DFT results

Q: What does r2SCAN+rVV10 give for the band of the rock of CH3 bonded to Si (the highest in wavenumber of 3 such; 3 modes per cell) at the reacting site before the step O-SiMe3* + AlMe3 → O-AlMe2* + SiMe4 (earlier: SiMe3(NMe2) binds at O-H and loses NMe2 as HNMe2) on low-cristobalite SiO$_2$(101) (single-silanol coverage: 4.9 nm⁻²) (lateral cell size 1.6 nm²)?
A: The relative contribution of the named vibration to the band is 68 %.